Simulation summary

Compound	Symmetry	System	Functional	Remark	Result
Hf3Zn5 intermetallic	No. 47	-	GGA-PBEsol	-	volume per atom 16.5 A^3/atom
Mg3CdAg2	P4/mmm	-	GGA-PBEsol	-	formation energy per atom -0.21 eV/atom
rubidium chromium sulfide (RbCr5S8)	No. 12	+1.5% biaxial strain in the (001) plane	revTPSS	-	maximum spin magnetic moment on a single atom 2.981 μ_B
antimony pentafluoride	No. 87	-	r²SCAN+D3(BJ)	-	electron effective mass m* 0.81 m0
MnFe2Co intermetallic	No. 139	-	HSE	doubtful: it relaxed to a cell whose proportions differ from the given one's by over 8%	volume per atom 13.3 A^3/atom
MnCo3 intermetallic	No. 194	-	GGA-PBEsol	doubtful	electronic density of states near the Fermi level (within about 0.2 eV) 1.284 states/eV per atom; degree of spin polarisation around EF -38.76 %; Hill shear modulus 133.8 GPa; VRH-averaged elastic modulus E 334.5 GPa; elastic stiffness c11 436.8 GPa; elastic stiffness c12 134.2 GPa
cobalt aluminum germanide (CoAl6Ge2)	No. 174	-1.5% uniaxial strain along [11-20]	r²SCAN	-	volume per atom 16.2 A^3/atom
silver holmium oxide (AgHoO2)	No. 166	-	r²SCAN	not the ground state	maximum spin magnetic moment on a single atom 3.886 μ_B
Ti3Co2Cu intermetallic	No. 164	-	WC	-	electronic density of states near the Fermi level (within about 0.2 eV) 1.042 states/eV per atom; degree of spin polarisation around EF 24.89 %; maximum spin magnetic moment on a single atom 0.638 μ_B
yttrium scandium aluminum nitride (Y3Sc3Al2N8)	No. 160	+1.5% uniaxial strain along [1-100], other dimensions held	HISS	-	theoretical lowest direct bandgap 2.428 eV; energy relative to the unstrained structure 3.122 meV/atom; uniaxial stress σ (positive in tension) 5.650 GPa
Cs3RbPd2H4	Amm2	-	GGA-PBEsol	-	compression modulus 15 GPa
NaCd2InS4	I-42m	on the lattice of AgCd2InS4	GGA-PBEsol	-	Hill shear modulus 10.11 GPa; VRH-averaged elastic modulus E 28.74 GPa; elastic stiffness c11 67.51 GPa; elastic stiffness c12 58.40 GPa; elastic stiffness c13 57.13 GPa